Calculated properties

PBE run on Cu2FeSnS4 (CFTS) in Fmm2 finished: maximum local spin moment = 3.101 μB
PBEsol run on TiHf2NbO8 in Cmm2 finished: maximum local spin moment = 0.446 μB
WC run on MgFe2O4 (magnesium ferrite) in I41/amd, -1.6% uniaxial strain along [100] finished: maximum local spin moment = 3.846 μB; vs lab value: MgFe2O4 (spinel, Fd-3m): ordered moment 3.89 μB (for Fe, Fe3+ on tetrahedral A site, 14 mol% Mg on A sites, neutron diffraction)
HSE06@PBE run on K3MoBr6 in Fm-3m finished: maximum local spin moment = 2.345 μB
PBE+U+D3(BJ) run on beta-copper pyrophosphate in C2/m (remark: not the ground state) finished: maximum local spin moment = 0.762 μB
PBE+U run on Eu4SrBr10 in R-3m finished: maximum local spin moment = 6.740 μB
PBE+U run on CsK2V2F9 in P63/mmc finished: maximum local spin moment = 1.890 μB
PBEsol run on NaMnF3 (sodium manganese trifluoride) in Pm-3m (remark: not the ground state) finished: maximum local spin moment = 4.455 μB
PBE+U run on Gd3MnAlS7 in P63 finished: maximum local spin moment = 6.870 μB
LAK run on Li2MnV3O8 in R3m, at 2 GPa, started as R3 finished: maximum local spin moment = 4.261 μB, relative enthalpy ΔH vs. the R3m polymorph = 0.00 meV atom⁻¹
PBEsol run on BaFe2TiO6 in R3 finished: maximum local spin moment = 3.621 μB
PBE+U run on Rb2AgMnF6 in Fm-3m finished: maximum local spin moment = 4.230 μB